Ba-Co compound BaCo (space group R3̄m, No. 166)
functional: r2SCAN+rVV10
ρ: 5.31 g/cm3
formation energy with respect to competing phases: 259 meV/atom
E_coh: 3.35 eV per atom
Fermi-level density of states: 0.52 per eV per atom

KLaSiSe₄ (space group P2₁, No. 4)
functional: HSE06 hybrid DFT
calculated band-gap energy: 2.99 eV

VMoC (vanadium molybdenum carbide) (space group P3m1, No. 156)
functional: r2SCAN meta-GGA
mean atomic volume: 11.7 Å³ per atom

Fe₅Si (iron silicide) (space group P3̄m1, No. 164)
functional: r2SCAN meta-GGA
largest atom-resolved magnetic moment: 2.73 Bohr magnetons
μ_0M_s: 2.12 T
abs((N_↑ − N_↓)/(N_↑ + N_↓)) at EF: 48 %
energy gain of the FM state over the most stable alternative spin configuration: 52 meV per magnetic atom